Task: estimate the r²SCAN+rVV10 result for C14H12F2MnO6 in P21/c, no. 14.
Answer: electrons per atom (filled shells, Mn 3d) 5.2, band centre from the valence band top (filled shells, Mn 3d) -1.58 eV, electrons per atom (filled shells, H 1s) 0.6, band centre from the valence band top (filled shells, H 1s) -7.29 eV, electrons per atom (filled shells, C 2p) 2.5 and band centre from the valence band top (filled shells, C 2p) -5.82 eV